SnSr₂O₂Se₂ (#12) by DFT (r2SCAN) -> ΔE(VB1–VB2) 0.47 eV
GaKRb₂Sb₂ (#72) by r2SCAN+rVV10 -> ΔE(VB1–VB2) 0.00 eV
Sr(AsF6)(BF4) (Pnma) by DFT (r2SCAN) -> ΔE(VB1–VB2) 0.00 eV
Mg₄CsSb₂As (#123) by r2SCAN+rVV10 -> ΔE(VB1–VB2) 0.00 eV